compound & space group & functional & electronic DOS in a window of about ±0.4 eV centered on the Fermi energy [states/eV per atom] & spin polarisation in the vicinity of the Fermi level [%] \\
\hline
CuFe₅Se₈ & F4̄3m & MVS & 0.886 & -23.81 \\